First-principles data

| compound | system | theory | remark | Arrhenius activation energy Ea,des for desorption of the intact molecule, T = 250 °C [eV] | log10[k_des,mol (s⁻¹)] at 150 °C | log10[k_des,mol (s⁻¹)] at 250 °C | log10[k_des,mol (s⁻¹)] at 350 °C | log10[k_des,mol (s⁻¹)] at 450 °C |
|---|---|---|---|---|---|---|---|---|
| amorphous Al₂O₃ surface with 7.2 F atoms per nm² | MoF6 adsorbed, lateral cell area: 1.11 nm² | transition-state theory on rev-vdW-DF2//r2SCAN+rVV10 | not checked against measurements; a lower, reacted state exists; includes a rearrangement of the surface; one patch of a glass that a learned potential made; the slab has a lower form | 1.54 | -0.4 | 3.1 | 5.5 | 7.2 |